Calculated properties

According to TPSS, O substituting for N (site 8 of 8) in TaWTi2N4 [P3m1] (12.5% O) has a DOS near E_F (about ±0.4 eV) of 0.402 states/eV per atom.
According to optB88-vdW, an ultrathin sheet of monoclinic BiSbSeTe₂ [P2/m] (1L) has a calculated bandgap of 0.83 eV.
According to SevenNet-0+D3(BJ) (machine-learned potential), a neutral interstitial hydrogen atom (Hᵢ) in hexagonal GaAlSr₆N₆ [P6̄] (28 atoms per supercell, pure elements as reference) has a defect formation energy of -0.69 eV.
At the r²SCAN+SOC level, tantalum incorporated on the molybdenum sublattice (TaMo) (next to 6 Mo and 2 W) in monoclinic Mo₄W [C2/m] (Ta doping level: 12.5%) shows a DOS near E_F (about ±0.4 eV) of 0.481 states/eV per atom.
At the PBEsol level, a (010) slab of monoclinic B₂NAs [Cm] (film thickness 8.4 Å) shows a calculated lowest direct bandgap of 0.862 eV.
According to PBEsol, oxygen incorporated on the nitrogen sublattice (ON) (site 4 of 6) in trigonal TiHfN₂ [P3m1] (O doping level: 5.56%) has a lattice parameter a of 3.095 Å, a lattice parameter c of 15.05 Å, an average distance from the dopant site to its 6 nearest neighbors of 2.269 Å and a per-atom volume change ΔV/V_0 of 0.191 %.
According to r2SCAN, a sheet of Sb4SeS5 (remark: doubtful: it includes the strain energy of another functional's geometry) has a mixing energy relative to isostructural Sb₂S₃ and Sb₂Se₃ sheets of 1.761 meV per atom.
At the SevenNet-l3i5 (machine-learned potential) level, orthorhombic Al₄WTi [Amm2] shows a Hill-averaged shear modulus G_H of 46.06 GPa and an aggregate Young's modulus Y (VRH) of 123.5 GPa.
At the vdW-DF-C09 level, tungsten incorporated on the tantalum sublattice (WTa) (site 2 of 2) in rhombohedral Ta₄ZrC₅ [R3̄m] (W doping level: 8.33%) shows a DOS near E_F (about ±0.4 eV) of 0.309 states/eV per atom.
At the r²SCAN+D4 level, an ultrathin sheet of orthorhombic GaInSe₂ [Pmn2₁] (1L) shows an ionization potential of 6.22 eV.
At the PBE level, a (112̄0) slab of hexagonal IrRu [P6̄m2] (film thickness 8.1 Å) (remark: doubtful: it includes the strain energy of another functional's geometry) shows a surface energy of 3.30 J/m2.
At the vdW-DF-cx level, HfSiC2 [P3m1] shows an atomic volume of 13.2 Å3/atom.
According to HSE06@PBE, a (110) slab of monoclinic Li₃Na₃Cl₄I₂ [P2/m] (film thickness 3.5 Å) has an electron affinity (EA) of 2.25 eV.
At the PBEsol level, a neutral beryllium vacancy defect (VBe) (12-fold site) in monoclinic TiBe₁₂ [C2/m] (26 atoms/cell) shows a DOS near E_F (about ±0.4 eV) of 0.226 states/eV per atom.
According to vdW-DF-cx, a neutral antimony-on-phosphorus antisite (SbP) in orthorhombic GaIn₃PSb₃ [Pmm2] (32 atoms per supercell, pure elements as reference) (remark: doubtful: it includes the strain energy of another functional's geometry) has a defect formation energy of -0.13 eV.
At the SevenNet-l3i5 (machine-learned potential) level, a neutral Hf-on-Ge antisite (site 1 of 2) in HfZrGe2O8 [C2] (24-atom cell, from the pure elements) shows a defect formation energy of -5.11 eV.